DFT (r2SCAN) run on Ca2MgIn3 (P4/mmm, #123) finished: integrated solar absorptance A_sol of an optically flat surface = 29 %, LSPR quality factor −ε′/ε″ (λ = 300 nm) = 1.10, 300 nm reflectivity = 64 %, T_vis (daylight, 10 nm thick film) = 39 %
r2SCAN+rVV10 run on CaPt6B4 (P-3m1) finished: integrated solar absorptance A_sol of an optically flat surface = 47 %, LSPR quality factor −ε′/ε″ (λ = 633 nm) = 0.39, 633 nm reflectivity = 52 %, 633 nm reflectivity contrast between light polarizations = 36 points